Computed values

r²SCAN gives orthorhombic La2SnS5 (Pbam, no. 55) an average phonon frequency of the La atoms of 108 cm-1, an average phonon frequency of the Sn atoms of 128 cm-1 and an average phonon frequency of the S atoms of 221 cm-1.

HSE06+SOC predicts that orthorhombic SrCaZnSb2 (Cmc2_1, no. 36) has a conductivity-to-relaxation-time ratio (undoped, a direction, 300 K) of 0.00049 ×10¹⁸ per Ω m s, a conductivity-to-relaxation-time ratio (undoped, a direction, 600 K) of 0.080 ×10¹⁸ per Ω m s, a conductivity-to-relaxation-time ratio (undoped, a direction, 900 K) of 0.59 ×10¹⁸ per Ω m s, a b-axis electrical conductivity per relaxation time σ/τ of the undoped material at room temperature of 0.00016 ×10¹⁸ per Ω m s, a b-axis electrical conductivity per relaxation time σ/τ of the undoped material at 600 K of 0.025 ×10¹⁸ per Ω m s and a b-axis electrical conductivity per relaxation time σ/τ of the undoped material at 900 K of 0.18 ×10¹⁸ per Ω m s.